At the HSE12 level, V₆PdPt (P-4m2, tetragonal) (periodic 2/2 multilayer) shows a calculated band gap of 0.0 eV.
According to DFT-PBEsol, NiSiGe (P4/mmm) (2 + 2 superlattice) has a calculated band gap of 0.0 eV.
According to DD-RSH-CAM, Zr₂HfGeO₈ (P-1, triclinic) (periodic 2/2 multilayer) has a calculated band gap of 6.9 eV.
According to DFT-PBEsol, Mn₂Co₂SiGe (P-6m2, hexagonal) (periodic 1/1 multilayer) has a calculated band gap of 0.0 eV.
According to DFT-PBEsol, HfFeIr₂Co₂AlGa (Pm, monoclinic) (periodic 2/2 multilayer) has a calculated band gap of 0.0 eV.
According to r²SCAN50, germanium dibromide (GeBr₂) (P-3m1, trigonal) has a calculated band gap of 5.2 eV.
According to r²SCAN+D3(BJ), CsKTl₂Pb₂ (P4mm, tetragonal) has a calculated band gap of 0.0 eV.
At the DFT-r2SCAN level, RuNi (P4/nmm, tetragonal) shows a calculated band gap of 0.0 eV.
At the r²SCAN+SOC level, Pd₃CuAgSb (Pmma, orthorhombic) (periodic 2/2 multilayer) shows a calculated band gap of 0.0 eV.
According to DFT-HSE06, Ni₅CuIn₂ (R-3m, rhombohedral) has a calculated band gap of 0.0 eV.
According to DFT-HSE06, ZrTl3Cd3 (R-3m) (1 + 1 superlattice) has a calculated band gap of 0.0 eV.
According to rSCAN, MoPt2-type VPt₂ has a calculated band gap of 0.0 eV.
At the DFT-HSE06 level, strontium oxide (SrO) (P6₃/mmc, hexagonal) shows a calculated band gap of 4.5 eV. Experimentally, SrO (NaCl type, Fm-3m) has a band gap of 6.0 eV (approximate).
At the DFT-HSE06 level, YGe2 (I41/amd) shows a calculated band gap of 0.0 eV. When it is measured, the band gap is 0 eV (Cc (tetragonal), a metal, no gap).
According to DFT-HSE06, Li₂Cd₂Ag (P4/m, tetragonal) (periodic 1/1 multilayer) has a calculated band gap of 0.0 eV.
At the DFT-HSE06 level, silver gallium sulfide (AgGaS₂) (P3m1, trigonal) shows a calculated band gap of 1.8 eV. In the lab, AgGaS2 (chalcopyrite, I-42d) shows a band gap of 2.64 eV (298 K, direct).
At the HSE06+D3(BJ) level, LiTlBr₂Cl₂ (P2₁/m, monoclinic) (periodic 2/2 multilayer) shows a calculated band gap of 2.5 eV.
At the DFT-r2SCAN level, PbSiGe₆C₂ (Imm2, orthorhombic) (periodic 1/1 multilayer) shows a calculated band gap of 0.0 eV.
At the HISS level, MgCdCo₂Ni₂In₂ (P-4m2, tetragonal) (periodic 1/1 multilayer) shows a calculated band gap of 0.0 eV.
At the HSEsol+SOC level, Nb4Se3S3 (P-1) (2 + 2 superlattice) shows a calculated band gap of 0.0 eV.
At the DFT-HSE06 level, HfNb2 (Cmcm) shows a calculated band gap of 0.0 eV.
At the r²SCAN+rVV10 level, WS2 (R-3m) shows a calculated band gap of 0.0 eV. When WS2 (2H, P63/mmc) is measured, the band gap is 1.35 eV (bulk).
At the r²SCAN+D3(BJ)-ATM level, Cu₃Ag₃Sn₂ (Pmm2, orthorhombic) (periodic 1/1 multilayer) shows a calculated band gap of 0.0 eV.
According to DFT-HSE06, ordered Mg₀.₅Cd₀.₅Te (P4/mmm, tetragonal) has a calculated band gap of 0.0 eV.